First-principles data

At the PET-MAD, on structures that it relaxed and DFT didn't level, a (0001)-oriented surface of Th4Ca2P5 [No. 164] (remark: on (0001), next to Ca) shows a co-adsorption energy of neighbouring H2O fragments from a machine-learning interatomic potential at its own optimised geometries of -3.12 eV.
According to PET-MAD, on structures that it relaxed and DFT didn't, a (10-10)-oriented surface of Cu2Mg [No. 194] (remark: on (10−10), O next to Cu and Mg, H to Cu) has a co-adsorption energy of neighbouring H2O fragments from a machine-learning interatomic potential at its own optimised geometries of -2.27 eV.